DFT results

Ge₅Si₇ in P3m1, P incorporated on the Si sublattice (site 4 of 7), 1 in 21 | PET-OMat-S (machine-learned potential) | substitution energy E_sub: 0.3 eV
ordered Mg₀.₅Zn₀.₅O in P3m1, Br incorporated on the O sublattice (site 6 of 6), 1 in 18 | PBE (remark: doubtful: it includes the strain energy of another functional's geometry) | substitution energy E_sub: 3.0 eV